Simulation summary

Task: estimate the r²SCAN result for NdNiB5O10 (P2_1/c).
Answer: crystal density 4.47 g/cm^3 and E_hull (compound itself excluded from the hull) -8 meV/atom

Task: estimate the r²SCAN result for CuInSiTe4 (I-4).
Answer: crystal density 5.37 g/cm^3, E_hull (compound itself excluded from the hull) 9 meV/atom and cohesive energy of the solid 3.11 eV/atom

Q: What does r²SCAN give for alpha-strontium carbodiimide?
A: The crystal density is 3.18 g/cm^3, the E_hull (compound itself excluded from the hull) is -417 meV/atom and the cohesive energy of the solid is 5.72 eV/atom.

Task: estimate the r²SCAN result for TiV3 (Cmmm).
Answer: crystal density 5.75 g/cm^3, E_hull (compound itself excluded from the hull) 70 meV/atom, cohesive energy of the solid 4.62 eV/atom and DOS at E_F 1.28 per eV per atom

Task: estimate the r2SCAN+U+rVV10 result for NiGeTeO6 (P4_2nm).
Answer: crystal density 6.43 g/cm^3 and E_hull (compound itself excluded from the hull) -8 meV/atom

Q: What does r²SCAN give for LaIr2In2 intermetallic (P4/nmm)?
A: The crystal density is 11.26 g/cm^3, the E_hull (compound itself excluded from the hull) is 117 meV/atom, the cohesive energy of the solid is 5.09 eV/atom and the DOS at E_F is 0.46 per eV per atom.

Task: estimate the r2SCAN+rVV10 result for AcIr2In2 intermetallic (I4/mmm).
Answer: crystal density 12.37 g/cm^3, E_hull (compound itself excluded from the hull) -24 meV/atom, cohesive energy of the solid 5.41 eV/atom and DOS at E_F 0.71 per eV per atom

Task: estimate the r2SCAN+rVV10 result for rock-salt CdTe (Fm-3m).
Answer: crystal density 7.20 g/cm^3, E_hull (compound itself excluded from the hull) 125 meV/atom, cohesive energy of the solid 2.29 eV/atom and DOS at E_F 0.43 per eV per atom
In the lab, CdTe (F-43m) shows a cohesive energy of 96 kcal/mol (four-coordinate structure). In the lab, CdTe (cubic, F-43m) shows a density of 5.86 g/cm³.

Task: estimate the r²SCAN result for Li4TeO5 (P-1).
Answer: crystal density 4.29 g/cm^3, E_hull (compound itself excluded from the hull) -45 meV/atom and cohesive energy of the solid 4.19 eV/atom

Q: What does r²SCAN give for HfMoTc intermetallic (Cmcm)?
A: The crystal density is 12.34 g/cm^3, the E_hull (compound itself excluded from the hull) is 4 meV/atom, the cohesive energy of the solid is 6.45 eV/atom and the DOS at E_F is 0.42 per eV per atom.

Task: estimate the r²SCAN result for Sc3MnC4 (Immm).
Answer: crystal density 4.33 g/cm^3, E_hull (compound itself excluded from the hull) -32 meV/atom, cohesive energy of the solid 6.27 eV/atom and DOS at E_F 0.25 per eV per atom

Q: What does r²SCAN give for MgRuB (Fddd)?
A: The crystal density is 5.79 g/cm^3, the E_hull (compound itself excluded from the hull) is 21 meV/atom, the cohesive energy of the solid is 5.01 eV/atom and the DOS at E_F is 0.22 per eV per atom.

Q: What does r²SCAN give for sodium molybdenum nitride (Na3Mo2N5) (I4_1)?
A: The crystal density is 3.54 g/cm^3, the E_hull (compound itself excluded from the hull) is 1 meV/atom and the cohesive energy of the solid is 4.36 eV/atom.

Task: estimate the r²SCAN result for niobium zinc carbide (Nb3Zn3C) (Fd-3m).
Answer: crystal density 8.04 g/cm^3, E_hull (compound itself excluded from the hull) -32 meV/atom, cohesive energy of the solid 4.89 eV/atom and DOS at E_F 0.33 per eV per atom

Q: What does r²SCAN give for La2Au3In5 intermetallic (Cmc2_1)?
A: The crystal density is 9.98 g/cm^3, the E_hull (compound itself excluded from the hull) is -4 meV/atom, the cohesive energy of the solid is 3.69 eV/atom and the DOS at E_F is 0.42 per eV per atom.

Task: estimate the r2SCAN+rVV10 result for TbIrIn intermetallic (P-62m).
Answer: crystal density 12.30 g/cm^3, E_hull (compound itself excluded from the hull) -8 meV/atom and DOS at E_F 0.61 per eV per atom

Q: What does r2SCAN+rVV10 give for sodium tantalum nickel selenide (Na2TaNiSe4) (C2/c)?
A: The crystal density is 4.86 g/cm^3, the E_hull (compound itself excluded from the hull) is 84 meV/atom and the cohesive energy of the solid is 4.18 eV/atom.

Task: estimate the HSEsol result for Zn8Ge8Sb15N (C2).
Answer: crystal density 5.81 g/cm^3 and E_hull (compound itself excluded from the hull) 85 meV/atom

Q: What does r²SCAN give for Sc32NiSb31 (Im-3m)?
A: The crystal density is 5.82 g/cm^3, the E_hull (compound itself excluded from the hull) is 448 meV/atom, the cohesive energy of the solid is 3.98 eV/atom and the DOS at E_F is 1.04 per eV per atom.

Task: estimate the r²SCAN result for NaGeSb (P63mc).
Answer: crystal density 4.32 g/cm^3, E_hull (compound itself excluded from the hull) 50 meV/atom and cohesive energy of the solid 2.75 eV/atom

Q: What does r2SCAN+rVV10 give for Ag2CdSnSe3S (P1)?
A: The crystal density is 5.64 g/cm^3, the E_hull (compound itself excluded from the hull) is 9 meV/atom and the cohesive energy of the solid is 3.17 eV/atom.

Task: estimate the BEEF-vdW result for W11Mo5 (Pm).
Answer: crystal density 16.16 g/cm^3, E_hull (compound itself excluded from the hull) 6 meV/atom and DOS at E_F 0.50 per eV per atom

Q: What does r2SCAN+U give for Sr16V7WO32 (P4/mmm)?
A: The crystal density is 5.40 g/cm^3 and the E_hull (compound itself excluded from the hull) is -7 meV/atom.

Q: What does LDA give for zinc beryllium oxide (Zn15BeO16) (Cm)?
A: The crystal density is 5.90 g/cm^3 and the E_hull (compound itself excluded from the hull) is 14 meV/atom.

Q: What does r2SCAN+rVV10 give for LiScZn17 intermetallic (R3m)?
A: The crystal density is 6.87 g/cm^3, the E_hull (compound itself excluded from the hull) is 22 meV/atom, the cohesive energy of the solid is 1.94 eV/atom and the DOS at E_F is 0.26 per eV per atom.

Task: estimate the r²SCAN result for silver tin telluride (Ag2SnTe3) (Cc).
Answer: crystal density 5.91 g/cm^3, E_hull (compound itself excluded from the hull) -3 meV/atom and cohesive energy of the solid 2.80 eV/atom

Task: estimate the r²SCAN result for Cr3BO6 (Pnma).
Answer: crystal density 4.77 g/cm^3, E_hull (compound itself excluded from the hull) 20 meV/atom and cohesive energy of the solid 5.83 eV/atom

Q: What does r2SCAN+rVV10 give for scandium bismuth oxide (Sc2BiO) (P4/nmm)?
A: The crystal density is 6.58 g/cm^3, the E_hull (compound itself excluded from the hull) is 425 meV/atom, the cohesive energy of the solid is 5.12 eV/atom and the DOS at E_F is 0.42 per eV per atom.

Q: What does r²SCAN give for manganese nickel arsenide (MnNiAs) (Pnma)?
A: The crystal density is 7.53 g/cm^3, the E_hull (compound itself excluded from the hull) is 17 meV/atom, the cohesive energy of the solid is 3.98 eV/atom and the DOS at E_F is 0.24 per eV per atom.

Q: What does GGA-PBEsol give for D0a NbPt3?
A: The crystal density is 18.31 g/cm^3, the E_hull (compound itself excluded from the hull) is -77 meV/atom and the DOS at E_F is 0.61 per eV per atom.

Q: What does LDA give for Ta3B2 (P4/mbm)?
A: The crystal density is 15.46 g/cm^3, the E_hull (compound itself excluded from the hull) is -23 meV/atom and the DOS at E_F is 0.25 per eV per atom.
In the lab, Ta3B2 (P4/mbm) shows a density of 15 g/cm³ (X-ray).

Q: What does r²SCAN give for La5Al9 intermetallic (R-3m)?
A: The crystal density is 4.71 g/cm^3, the E_hull (compound itself excluded from the hull) is 18 meV/atom, the cohesive energy of the solid is 4.23 eV/atom and the DOS at E_F is 0.67 per eV per atom.